Calculated properties

## gaseous GeOCl2, name: dichlorooxogermanium
ωB97X-D3(BJ) results
germanium–oxygen distance: 1.620 Å
distance between the central Ge atom and a coordinating Cl atom: 2.101 Å
Cl–Ge–Cl angle: 107 deg
Cl–Ge–O interatomic angle: 127 deg

## amorphous 2:1:1 indium-gallium-zinc oxide, O atom (bonded to 3 In and 1 Zn; 3.49 Å from the defect) at an O vacancy holding two H (charge +2; as one H on metal and a hydroxyl; the missing O was bonded to 2 In and 2 Zn; nearest metals Zn at 1.9 Å, In at 2.2 Å, In at 2.2 Å, Zn at 2.6 Å and Zn at 3.5 Å)
HSE06 on r2SCAN geometries results
remark: such values missed their lab check; a learned potential made the glass
¹⁷O quadrupole coupling constant (C_Q): -2.90 MHz

## glassy InGaZnO4, O atom (bonded to 1 In and 2 Ga at 1.84 to 2.14 Å), defect-free, quenched sample 7
LAK on r2SCAN geometries results
remark: such values missed their lab check; a learned potential made the glass
¹⁷O quadrupole coupling constant (C_Q): 3.60 MHz

## gas-phase dissociative electron attachment e⁻ + CH2NHMe → CH3NHCH + H⁻, parent molecule: methylaminomethyl radical
B2GP-PLYP-D3(BJ)//ωB97X-D3(BJ) results
remark: not checked against measurements
thermochemical reaction threshold ΔE(0 K): 2.50 eV

## clean (110) facet of W, reaction Hf(OiPr)4 → Hf(OiPr)3* + OiPr* (Hf(OiPr)4 = tetraisopropoxohafnium), 1.48 nm² cell
optB88-vdW//r2SCAN+rVV10 results
remark: not checked against measurements
reaction energy to the adsorbed products relative to the separated reactants (annealed surface): -3.37 eV

## gaseous SiMe2Br2, name: dibromodimethylsilane
binary-encounter-Bethe (BEB) theory on Hartree-Fock orbitals with an ωB97M-V threshold results
remark: not checked against measurements
total electron-impact ionization cross section at 100 eV: 15.4 Å²
total electron-impact ionization cross section at 200 eV: 11.7 Å²
total electron-impact ionization cross section at 500 eV: 6.65 Å²
total electron-impact ionization cross section at 1000 eV: 3.97 Å²

## an isolated pair of neutral Ne and Si atoms, lowest electronic state found, relative to the separate atoms
scalar-relativistic ωB97M-V results
remark: not checked against measurements
interaction energy at a separation of 1.4 Å: 5.149 eV
interaction energy at a separation of 1.5 Å: 3.522 eV
interaction energy at a separation of 1.6 Å: 2.450 eV
interaction energy at a separation of 1.8 Å: 1.213 eV
interaction energy at a separation of 2 Å: 0.594 eV
interaction energy at a separation of 2.2 Å: 0.277 eV

## substitutional fluorine impurity (F_O) in amorphous In-Ga-Zn-O of composition In:Ga:Zn = 1:3:6, charge -1, as a fluoride ion, with two electrons trapped near it, with F bonded to Zn at 2.01 Å, Ga at 2.03 Å
DFT (r2SCAN) results
remark: a learned potential made the glass; the ion has left its site, so it's more like an interstitial near a neutral vacancy
highest defect-mode frequency in the harmonic, fixed-host approximation: 345 cm⁻¹
Bader effective charge of that F: -0.81 e